DFT results

formula	space group	system	functional	result	measured
β-germanium nitride	-	-	GGA-PBEsol	unit-cell parameter a 8.057 angstrom; c lattice constant 3.084 angstrom; theoretical density 5.247 g/cm3; avg. NN distance r_NN 1.837 angstrom; shortest interatomic distance 1.835 angstrom	a = 8.028, c = 3.077 Å (β); Ge3N4 (phase not stated): density = 5.25 g/cm³ (300 K)
indium phosphide	-	(110)-cut slab, about 8 Å thick, with As for the outermost P	HSE06@PBE	conduction band minimum below the vacuum level 3.66 eV	-
WTi3C4	R-3m	neutral vacant C site (next to 3 Ti and 3 W), 32-atom cell	r2SCAN+D3(BJ)-ATM	density of electronic states g(E) within roughly 0.4 eV on either side of the Fermi level 0.253 states/eV per atom	-
anatase titanium dioxide	-	(100) surface plane, 5.7 Å film	GGA-PBE	avg. NN distance r_NN 1.868 angstrom; z_max − z_min of the slab's atomic positions 4.439 angstrom; shortest interatomic distance 1.801 angstrom	-
Mg2CaCl6	-	2D slab	r²SCAN	VBM depth below vacuum 8.62 eV	-
HfTaAlC	P-3m1	neutral Al-on-Ta antisite defect, 32-atom cell	GGA-PBE	mean outward relaxation of the nearest neighbours around the defect -0.026 angstrom; largest displacement magnitude among host-lattice atoms 0.035 angstrom	-
AgLi3	Fm-3m	-	GGA-PBE	density of electronic states g(E) within roughly 0.4 eV on either side of the Fermi level 0.358 states/eV per atom	-
tetragonal strontium carbide	I4/mmm	-	r2SCAN+D3(BJ)	formation energy from the elements -0.19 eV/atom	formation enthalpy = -84.5 kJ/mol (tetragonal, 298 K)